First-principles data

We ran r²SCAN on ZrAgSi (P-6m2) and found that its reflectance (450 nm) is 47 %, its reflectance (550 nm) is 51 %, its reflectance (633 nm) is 51 % and its reflectance (650 nm) is 52 %. When AgAuNb2Se4 (P-3m1) is calculated with r²SCAN, the electrons per atom (filled shells, Se 4p) is 4.4 and the band centre from the Fermi level (filled shells, Se 4p) is -4.06 eV. When C3H5ClN4O4 (P21/c) is calculated with r2SCAN+rVV10, the electrons per atom (filled shells, N 2p) is 2.8, the band centre from the valence band top (filled shells, N 2p) is -5.45 eV, the electrons per atom (filled shells, Cl 3p) is 4.9 and the band centre from the valence band top (filled shells, Cl 3p) is -3.52 eV. We ran r²SCAN on Zr6CoAu2 (P-62m) and found that its absorption of a small sphere in water (400 to 700 nm) is 15 μm²/μm³ and its absorption of a small sphere in water (700 to 1350 nm) is 4.9 μm²/μm³.